Calculated properties

[MACE-MPA-0 (machine-learned potential)] IrLiO6Pb2 in R3 (remark: doubtful: it relaxed to a cell whose proportions differ from the given one's by over 8%): bulk elastic modulus = 44 GPa
[DFT-LDA] TeAsCl in P3m1: bulk elastic modulus = 37 GPa
[SevenNet-l3i5 (machine-learned potential)] Co4Mn3Sn in P4/mmm: bulk elastic modulus = 106 GPa
[r2SCAN meta-GGA] Co5Ru4 in I4/mmm: bulk elastic modulus = 226 GPa
[optB88-vdW] CS2 (carbon disulfide) in P42/mnm: bulk elastic modulus = 7 GPa
[DFT (PBEsol)] PdSb2Sc in P4/nmm: bulk elastic modulus = 86 GPa
[MACE-MPA-0 (machine-learned potential)] HgPRu2 in Cmcm (remark: doubtful: it relaxed to a cell whose proportions differ from the given one's by over 8%): bulk elastic modulus = 139 GPa
[EAM (force field)] Cu3Au-type Ni3Pt: bulk elastic modulus = 211 GPa
[DFT (PBEsol)] C3Hf4O in Cmmm: bulk elastic modulus = 250 GPa
[HSE06 hybrid DFT] Cs3HO4S in P-43m, on the lattice of Cs3SO4F: bulk elastic modulus = 21 GPa
[rev-vdW-DF2] B2C8HgN8 in P-3m1, on the lattice of ZnB2C8N8: bulk elastic modulus = 29 GPa
[r2SCAN meta-GGA] Cs2NiF5 in P4/mmm: bulk elastic modulus = 26 GPa